DFT results

SnPtGe in F-43m | MS0 | V/N 20.0 Å3/atom